Calculated properties

Compound & Symmetry & System & Theory & Remark & Result \\
\hline
monoclinic CrO$_2$Pt & C2/m & +2% (010) biaxial strain, out-of-plane dimension fixed & CHGNet 0.3.0 (machine-learned potential) & doubtful & E$_{strained}$ − E$_{unstrained}$ 10.07 meV atom⁻¹; average in-plane stress (tensile positive) 7.054 GPa \\
trigonal Al$_2$LuO$_6$Y & P$\bar{3}$m1 & -2.4% isotropic strain within the (0001) plane & MACE-MPA-0 (machine-learned potential) & - & E$_{strained}$ − E$_{unstrained}$ 9.311 meV atom⁻¹; average in-plane stress (tensile positive) -5.471 GPa \\
monoclinic GeN$_8$Si$_4$Sn & Pm & -3% [001] uniaxial strain & SevenNet-0 (machine-learned potential) & - & E$_{strained}$ − E$_{unstrained}$ 6.811 meV atom⁻¹; stress along the uniaxial loading direction (positive for tension) -5.840 GPa \\
tetragonal ordered Sn$_{0.5}$Ge$_{0.5}$O & P4/nmm & +0.8% isotropic strain within the (001) plane & r2SCAN+rVV10 & - & E$_{strained}$ − E$_{unstrained}$ 1.097 meV atom⁻¹; average in-plane stress (tensile positive) 1.794 GPa \\
orthorhombic ordered Ta$_{0.4}$Nb$_{0.6}$C & Immm & -0.75% [100] uniaxial strain & PET-OMAD-S (machine-learned potential) & - & E$_{strained}$ − E$_{unstrained}$ 0.578 meV atom⁻¹; stress along the uniaxial loading direction (positive for tension) -2.288 GPa \\
hexagonal Ge$_2$HfLi$_2$Sr & P$\bar{6}$2m & -2.4% [11$\bar{2}$0] uniaxial strain & PET-MAD-S 1.6+D3(BJ) (machine-learned potential) & - & E$_{strained}$ − E$_{unstrained}$ 3.184 meV atom⁻¹; stress along the uniaxial loading direction (positive for tension) -2.172 GPa \\
monoclinic Ba$_4$InNbO$_8$ & C2/m & +3% isotropic strain within the (100) plane & DFT-r2SCAN & - & E$_{strained}$ − E$_{unstrained}$ 15.67 meV atom⁻¹; average in-plane stress (tensile positive) 4.981 GPa \\
LaYHf2O7 & Imma & +0.5% biaxial strain in the (100) plane & SevenNet-l3i5 (machine-learned potential) & - & E$_{strained}$ − E$_{unstrained}$ 0.651 meV atom⁻¹; average in-plane stress (tensile positive) 1.529 GPa \\
wurtzite AsGa & P6$_3$mc & +1.5% isotropic strain within the (0001) plane & PBE+D3(BJ) & - & E$_{strained}$ − E$_{unstrained}$ 4.992 meV atom⁻¹; average in-plane stress (tensile positive) 2.229 GPa \\
orthorhombic TiW & Cmmm & +3% (010) biaxial strain, out-of-plane dimension fixed & EAM (force field) & - & E$_{strained}$ − E$_{unstrained}$ 39.58 meV atom⁻¹; average in-plane stress (tensile positive) 11.99 GPa \\
orthorhombic IrO$_4$Rh & Cmmm & [100], [001] shear strain component = +2.25% & PET-OMat-S (machine-learned potential) & - & E$_{strained}$ − E$_{unstrained}$ 1.921 meV atom⁻¹; shearing stress 2.543 GPa \\
Mo-Pt-Ag-Al compound Mo12Pt2AgAl & P2/m & -2% biaxial strain in the (010) plane & EAM (force field) & - & E$_{strained}$ − E$_{unstrained}$ 19.18 meV atom⁻¹; average in-plane stress (tensile positive) -9.675 GPa \\
monoclinic ordered NiGe$_{0.5}$Si$_{0.5}$ & P2$_1$ & -2.4% (001) biaxial strain, out-of-plane dimension fixed & PET-OMat-S (machine-learned potential) & - & E$_{strained}$ − E$_{unstrained}$ 15.41 meV atom⁻¹; average in-plane stress (tensile positive) -8.909 GPa \\
orthorhombic BiSbSe$_3$ & Pnma & uniaxially strained by -3% along [010], zero transverse strain & PBE+D3(BJ) & - & E$_{strained}$ − E$_{unstrained}$ 6.282 meV atom⁻¹; stress along the uniaxial loading direction (positive for tension) -2.541 GPa \\
InTe & P63/mmc & -2.4% biaxial strain in the (0001) plane & PBE+D3(BJ) & - & E$_{strained}$ − E$_{unstrained}$ 8.316 meV atom⁻¹; average in-plane stress (tensile positive) -1.599 GPa \\
monoclinic CrI$_2$ & P2$_1$ & -3% [100] uniaxial strain & SevenNet-l3i5+D3(BJ) (machine-learned potential) & - & E$_{strained}$ − E$_{unstrained}$ 3.904 meV atom⁻¹; stress along the uniaxial loading direction (positive for tension) -1.454 GPa \\
cubic LaAlO3 & Pm-3m & -3% uniaxial strain along [001] & PBE+D3 & - & E$_{strained}$ − E$_{unstrained}$ 9.628 meV atom⁻¹; stress along the uniaxial loading direction (positive for tension) -9.601 GPa \\
tetragonal Cu$_3$PTe$_4$ & I$\bar{4}$2m & +2% isotropic strain within the (100) plane & MACE-MPA-0 (machine-learned potential) & - & E$_{strained}$ − E$_{unstrained}$ 3.576 meV atom⁻¹; average in-plane stress (tensile positive) 1.078 GPa \\
rhombohedral InN$_5$Sc$_2$Y$_2$ & R3m & -4.5% (11$\bar{2}$0) biaxial strain, out-of-plane dimension fixed & PET-OMat-S (machine-learned potential) & - & E$_{strained}$ − E$_{unstrained}$ 76.70 meV atom⁻¹; average in-plane stress (tensile positive) -23.14 GPa \\
monoclinic FeNi$_2$Pt & P2/m & +2.25% isotropic strain within the (010) plane & MACE-MPA-0 (machine-learned potential) & - & E$_{strained}$ − E$_{unstrained}$ 9.335 meV atom⁻¹; average in-plane stress (tensile positive) 4.867 GPa \\
ordered Hf$_{0.5}$Zr$_{0.5}$S$_2$ & - & freestanding sheet, in-plane strain: +1.5%, biaxial & DFT-PBE & - & E$_{strained}$ − E$_{unstrained}$ 4.420 meV atom⁻¹; average in-plane stress σ$_{2D}$ (+ tensile, − compressive) 1.304 N/m \\
trigonal Se & P3$_1$21 & -1% isotropic strain within the (0001) plane & DFT (LDA) & - & E$_{strained}$ − E$_{unstrained}$ 0.824 meV atom⁻¹; average in-plane stress (tensile positive) -0.487 GPa \\
SiO2 & C2221 & +3% uniaxial strain along [001] & LAK & - & E$_{strained}$ − E$_{unstrained}$ 1.287 meV atom⁻¹; stress along the uniaxial loading direction (positive for tension) 1.457 GPa \\
HfSnSi2O8 & P2 & +2% biaxial strain in the (010) plane & DFT-r2SCAN & - & E$_{strained}$ − E$_{unstrained}$ 6.848 meV atom⁻¹; average in-plane stress (tensile positive) 5.289 GPa \\